Computed values

1. clean RuAl(110), surface Ru atom (bonded to H, 6 Al and 4 Ru; level with the adsorbate-free surface's top heavy atom; one of 2 alike) beside intact adsorbed HNEt2, surface coverage 1.00 nm⁻²: r²SCAN ΔSCF on r²SCAN+rVV10 geometries (remark: its lab check passed, but had no case like this) Ru 3d5/2 chemical shift referenced to the substrate's own Ru 3d5/2 line -0.13 eV, Ru 3d5/2 CLS in the initial-state approximation, relative to the substrate peak -0.02 eV, final-state contribution to the Ru 3d5/2 core-level shift relative to the substrate peak -0.11 eV